First-principles data

r²SCAN gives the recoil ejection of Hf from the surface of F-modified a-HfO₂ (O → 2 F, 0.8 per nm²), initially bare (Hf given momentum along the outward surface normal, 5 Hf-O and 1 Hf-F bonds to the rest of the surface, Δz = 1.08 Å below the highest atom, 1.19 nm² cell, 0 K) (remark: not checked against measurements; a learned potential made the glass) an unrelaxed binding energy of Hf (cost of removal as a neutral atom, all atoms fixed) of 24.62 eV. r2SCAN+rVV10 on r2SCAN geometries gives the recoil ejection of ZrBr3 from the surface of m-ZrO₂(-111) surface, modified from bare by replacing O with 2 Br (6.8 nm⁻²) (1.33 nm² cell, 0 K, initial velocity along the outward normal given to the whole ZrBr₃ unit, which is anchored by 3 Zr-Br bonds and whose Zr sits 2.12 Å below the top atom) (remark: not checked against measurements) a frozen-fragment dissociation energy for loss of neutral ZrBr₃ of 4.94 eV. PBEsol on r2SCAN geometries predicts that the recoil ejection of S from the surface of initially bare Cu(110), then modified (added S: 2.8 per nm²) (kick along the outward normal to the S atom, which has 5 S-Cu bonds to the surface and is outermost, 0.72 nm² cell at 0 K) (remark: the same calculation in r2SCAN missed its lab check on differences between elements' cohesive energies) has an unrelaxed binding energy of S (cost of removal as a neutral atom, all atoms fixed) of 5.63 eV. r²SCAN gives the recoil ejection of H from the surface of Si(100)-(2×1) with one NH₂ and one H on each dimer, all NH₂ on the same side of the dimer row (H coordinated to 1 Si of the surface, topmost atom 0.89 Å higher, H kicked straight out along the normal, lateral cell area 1.18 nm², 0 K) (remark: this method missed its lab check on differences between elements' cohesive energies) an unrelaxed binding energy of H (cost of removal as a neutral atom, all atoms fixed) of 3.49 eV.